Calculated properties

Task: estimate the MACE-MPA-0+D3(BJ) (machine-learned potential) result for HfZr3O8 in P-4m2 (+3% biaxial strain in the (001) plane, other dimensions held).
Answer: strain energy per atom 34.47 meV atom⁻¹ and average in-plane stress (σxx + σyy)/2 (tensile > 0) 15.20 GPa

Q: What does r2SCAN meta-GGA give for AgCd2CCl in P4/mmm (+2.25% shear strain between [100] and [001])?
A: The strain energy per atom is 0.552 meV atom⁻¹ and the shearing stress is 0.425 GPa.

Task: estimate the DFT (PBEsol) result for cubic LaAlO3 in Pm-3m ((001)-plane biaxial strain: +1%, cell clamped out of plane).
Answer: strain energy per atom 3.121 meV atom⁻¹ and average in-plane stress (σxx + σyy)/2 (tensile > 0) 4.684 GPa

Q: What does CHGNet 0.3.0 (machine-learned potential) give for CaCoNiP2 in I-4m2 (uniaxial strain ε = +1.2% along [001])?
A: The strain energy per atom is 0.354 meV atom⁻¹ and the uniaxial normal stress (compression negative) is 0.519 GPa.

Q: What does PET-OMat-S (machine-learned potential) give for Ni2H in R-3m (uniaxial strain ε = -0.5% along [0001])?
A: The strain energy per atom is 0.148 meV atom⁻¹ and the uniaxial normal stress (compression negative) is -1.157 GPa.

Task: estimate the r2SCAN meta-GGA result for Re3B in Cmcm ((001)-plane biaxial strain: -2.25%, cell clamped out of plane) (remark: doubtful).
Answer: strain energy per atom 37.80 meV atom⁻¹

Q: What does optB88-vdW give for PbBrI in R3m ((0001)-plane biaxial strain: +2.4%, cell clamped out of plane)?
A: The strain energy per atom is 5.255 meV atom⁻¹ and the average in-plane stress (σxx + σyy)/2 (tensile > 0) is 0.821 GPa.

Q: What does DFT (PBE) give for CsRbO in F-43m ((001)-plane biaxial strain: -1.5%, cell clamped out of plane)?
A: The strain energy per atom is 2.595 meV atom⁻¹ and the average in-plane stress (σxx + σyy)/2 (tensile > 0) is -0.973 GPa.

Task: estimate the DFT (PBEsol) result for ordered Ba0.5Sr0.5HfO3 in P4/mmm (biaxial ε∥ = +1.5%, (110) plane).
Answer: strain energy per atom 6.248 meV atom⁻¹ and average in-plane stress (σxx + σyy)/2 (tensile > 0) 4.854 GPa

Q: What does MACE-MPA-0 (machine-learned potential) give for CaCdZn10 in P6/mmm (uniaxial strain ε = +2.4% along [11-20])?
A: The strain energy per atom is 1.276 meV atom⁻¹ and the uniaxial normal stress (compression negative) is 0.951 GPa.

Q: What does DFT (PBEsol) give for LiAgGa2O4 in P3m1 (-1.2% uniaxial strain along [0001])?
A: The strain energy per atom is 0.739 meV atom⁻¹ and the uniaxial normal stress (compression negative) is -1.413 GPa.

Task: estimate the EAM (force field) result for Ti2WAl5 in Pmm2 (biaxial ε∥ = +1%, (001) plane).
Answer: strain energy per atom 0.408 meV atom⁻¹ and average in-plane stress (σxx + σyy)/2 (tensile > 0) 0.362 GPa

Task: estimate the rigid-ion Morse (force field) result for MgZnSn2O6 in R3 (-2.4% biaxial strain in the (0001) plane).
Answer: strain energy per atom 14.67 meV atom⁻¹ and average in-plane stress (σxx + σyy)/2 (tensile > 0) -8.880 GPa

Q: What does DFT (PBEsol) give for spinel CdAl2O4 (uniaxial strain ε = -0.8% along [001])?
A: The strain energy per atom is 0.258 meV atom⁻¹ and the uniaxial normal stress (compression negative) is -0.891 GPa.

Task: estimate the DFT (PBEsol) result for Mg4Ag3Au in Im-3m (biaxial ε∥ = -0.75%, (001) plane) (remark: doubtful: the k-mesh, or the interpolation on it, may be too coarse).
Answer: strain energy per atom 0.840 meV atom⁻¹ and average in-plane stress (σxx + σyy)/2 (tensile > 0) -0.692 GPa

Task: estimate the r2SCAN meta-GGA result for vacancy-ordered double perovskite Cs2HfI6 (biaxial ε∥ = +3%, (110) plane).
Answer: strain energy per atom 4.807 meV atom⁻¹ and average in-plane stress (σxx + σyy)/2 (tensile > 0) 0.520 GPa

Q: What does PET-OMAD-S+D3(BJ) (machine-learned potential) give for corundum-type In2O3 (biaxial ε∥ = +1.2%, (0001) plane)?
A: The strain energy per atom is 3.262 meV atom⁻¹ and the average in-plane stress (σxx + σyy)/2 (tensile > 0) is 3.524 GPa.

Task: estimate the SevenNet-l3i5+D3(BJ) (machine-learned potential) result for PF5 in P6_3/mmc ([1-100]–[0001] shear strain: +2.25%).
Answer: strain energy per atom 0.058 meV atom⁻¹ and shearing stress 0.058 GPa

Q: What does PET-OMat-S (machine-learned potential) give for Al2SeS in Pmn21 (+0.8% uniaxial strain along [100])?
A: The strain energy per atom is 0.376 meV atom⁻¹ and the uniaxial normal stress (compression negative) is 0.607 GPa.

Q: What does DFT (PBEsol) give for a two-dimensional structure of MoSSe (in-plane εxx = εyy = +1.5%)?
A: The strain energy per atom is 6.002 meV atom⁻¹ and the average in-plane stress (tensile positive) is 2.234 N/m.

Task: estimate the SevenNet-0 (machine-learned potential) result for Cs2LiMnC6N6 in Fm-3m (-3% strain along [110], no Poisson relaxation).
Answer: strain energy per atom 1.639 meV atom⁻¹ and uniaxial normal stress (compression negative) -0.916 GPa

Q: What does r2SCAN+D3(BJ) give for ordered W0.5Mo0.5SSe in P3m1 (biaxial ε∥ = -3%, (0001) plane)?
A: The strain energy per atom is 30.42 meV atom⁻¹ and the average in-plane stress (σxx + σyy)/2 (tensile > 0) is -8.919 GPa.

Task: estimate the PET-OMAD-S (machine-learned potential) result for Cd3Zn3S5Se in Cm (biaxial ε∥ = -0.5%, (001) plane).
Answer: strain energy per atom 0.329 meV atom⁻¹ and average in-plane stress (σxx + σyy)/2 (tensile > 0) -0.489 GPa

Task: estimate the PBEsol+D3(BJ) result for anatase TiO2 in I4_1/amd (biaxial ε∥ = -1%, (001) plane).
Answer: strain energy per atom 2.057 meV atom⁻¹ and average in-plane stress (σxx + σyy)/2 (tensile > 0) -2.904 GPa

Task: estimate the DFT-LDA result for ordered HgS0.8Te0.2 in I-4m2 (biaxial ε∥ = +1%, (100) plane).
Answer: strain energy per atom 1.316 meV atom⁻¹ and average in-plane stress (σxx + σyy)/2 (tensile > 0) 0.825 GPa

Q: What does DFT (PBEsol) give for GeSi13 in Cm (biaxial ε∥ = -3%, (001) plane)?
A: The strain energy per atom is 22.15 meV atom⁻¹ and the average in-plane stress (σxx + σyy)/2 (tensile > 0) is -5.995 GPa.

Q: What does DFT (PBEsol) give for a two-dimensional structure of AlN (uniaxial strain of -0.8% parallel to the shortest primitive vector)?
A: The strain energy per atom is 0.970 meV atom⁻¹ and the σ2D (uniaxial, tensile positive) is -0.913 N/m.

Task: estimate the DFT (PBE) result for ordered Si0.25Ge0.75 in P-4m2 (biaxial ε∥ = +2.4%, (001) plane).
Answer: strain energy per atom 9.883 meV atom⁻¹ and average in-plane stress (σxx + σyy)/2 (tensile > 0) 2.716 GPa

Q: What does DFT-LDA give for ordered GeS0.5Te0.5 in Pm ([001]–[010] shear strain: +3%)?
A: The strain energy per atom is 0.811 meV atom⁻¹ and the shearing stress is 0.363 GPa.

Q: What does PET-OMat-S (machine-learned potential) give for BaZn2Sn2 in P4/nmm (biaxial ε∥ = +2%, (001) plane)?
A: The strain energy per atom is 3.797 meV atom⁻¹ and the average in-plane stress (σxx + σyy)/2 (tensile > 0) is 1.144 GPa.

Task: estimate the revPBE+D3(BJ) result for Si2N2O in Cmc2_1 (biaxial ε∥ = -0.5%, (001) plane).
Answer: strain energy per atom 0.463 meV atom⁻¹ and average in-plane stress (σxx + σyy)/2 (tensile > 0) -1.266 GPa

Task: estimate the DFT (PBE) result for ordered Ga1.5Al0.5O3 in Cm (biaxial ε∥ = +3%, (001) plane).
Answer: strain energy per atom 18.60 meV atom⁻¹ and average in-plane stress (σxx + σyy)/2 (tensile > 0) 9.468 GPa